Q: What does r²SCAN on HSE06 geometries give for a Ca–Al defect pair ($\mathrm{Ca_{Ga}}$–$\mathrm{Al_{Ga}}$) in GaN (charge +1, spin 1, about C1 symmetry, nucleus: Ga with 4 N at 1.92 to 1.96 Å, 1.96 Å from the atom with the most spin, mean of 2 alike) (remark: the isotropic part lacks core polarization; in a test radical the isotropic part was over 25% off the all-electron value)?
A: The isotropic ⁶⁹Ga hyperfine coupling a is -45.7 MHz and the axial ⁶⁹Ga hyperfine coupling b (A∥ = a + 2b) is 1.27 MHz.